DFT results

crystal & space group & functional & result \\
\hline
monoclinic CsKCuBr$_{4}$ & P2$_{1}$/m, #11 & r²SCAN+rVV10 shifted to the HSE06 gap & long-wavelength refractive index 1.90; ion-clamped dielectric constant 3.60; real refractive index (589 nm) 1.86; birefringence Δn at long wavelengths 0.277; optical anisotropy Δn (589 nm) 0.653; direct absorption edge (α = 1 μm⁻¹) 1.63 eV \\
trigonal TlPdIO$_{6}$ & P312, #149 & r²SCAN shifted to the HSE06 gap & index of refraction at 589 nm for light polarized perpendicular to the c-axis 2.59; refractive index at 589 nm for light polarized along c 2.39 \\
monoclinic TiRh$_{2}$P$_{12}$ & C2/c, #15 & r²SCAN & theoretical band-gap energy 0.0 eV \\
monoclinic Sc$_{3}$Pd$_{2}$Ga$_{4}$ & C2/m, #12 & r²SCAN & electron occupation of the 4p subshell per gallium atom 2.4; occupied Ga 4p band centre relative to E$_{F}$ -2.83 eV \\
orthorhombic TiSi$_{2}$O$_{6}$ & Pbca, #61 & r²SCAN & Si–O nearest-neighbor distance 1.62 angstrom; Ti–O nearest-neighbor distance 1.80 angstrom \\
orthorhombic FrCuPuSe$_{3}$ & Cmcm, #63 & r²SCAN+rVV10 shifted to the HSE06 gap & refractive index along the a axis at 589 nm 2.48; RI at 589 nm (along b) 2.53; refractive index at 589 nm for light polarized along c 1.48 \\
cubic LiTaOsSn & F-43m, #216 & r²SCAN & electron effective mass 0.45 m_e \\
K2SrCd2S4 & C2/m & r²SCAN+rVV10 & main component V$_{zz}$ of the EFG tensor at K -0.21 ×10²¹ V/m²; η$_{Q}$(K) 0.33; K quadrupolar coupling magnitude 0.313 MHz; highest-frequency K NQR line 0.159 MHz; main component V$_{zz}$ of the EFG tensor at Sr 8.08 ×10²¹ V/m²; η$_{Q}$(Sr) 0.14 \\
tetragonal CrPd$_{15}$Sn$_{4}$ & P4/mmm, #123 & r²SCAN & Cr 3d projected DOS at the Fermi level (states/eV per Cr atom) 1.88; Pd 4d projected DOS at the Fermi level (states/eV per Pd atom) 0.35; Sn 5s projected DOS at the Fermi level (states/eV per Sn atom) 0.042; Sn 5p projected DOS at the Fermi level (states/eV per Sn atom) 0.18 \\
monoclinic AgIn$_{4}$Bi & C2/m, #12 & r²SCAN & Re ε$_{r}$ at 633 nm wavelength -31; ε″(633 nm) 25 \\
rhombohedral Sn$_{2}$SeS & R-3m, #166 & r²SCAN+rVV10 & R at λ = 450 nm 64 %; R at λ = 550 nm 60 %; R at λ = 633 nm 58 %; R at λ = 650 nm 57 % \\
Rb2BaOsO6 & R-3 & r²SCAN & mean atoms-in-molecules (AIM) basin volume for Rb 25.2 Å^3; mean atoms-in-molecules (AIM) basin volume for Ba 23.6 Å^3; mean atoms-in-molecules (AIM) basin volume for Os 8.7 Å^3; mean atoms-in-molecules (AIM) basin volume for O 15.6 Å^3 \\
Tl4MoF7 & C2/m & r²SCAN+U & Mo–F nearest-neighbor distance 2.05 angstrom; Tl–F nearest-neighbor distance 2.38 angstrom \\
orthorhombic SrZn$_{2}$Al$_{5}$ & Immm, #71 & r²SCAN & electron occupation of the 3d subshell per zinc atom 9.9; occupied Zn 3d band centre relative to E$_{F}$ -8.34 eV; electron occupation of the 3p subshell per aluminum atom 2.5; occupied Al 3p band centre relative to E$_{F}$ -3.92 eV \\
monoclinic Sm$_{2}$SeCl$_{4}$ & C2/c, #15 & r²SCAN+rVV10 & ΔE(VB1–VB2) 0.00 eV \\
tetragonal Sc$_{5}$AsP$_{4}$ & I4/m, #87 & r²SCAN & C$_{abs}$/V of a small sphere in water (400–700 nm) 13 μm²/μm³; C$_{abs}$/V of a small sphere in water (700–1350 nm) 3.9 μm²/μm³ \\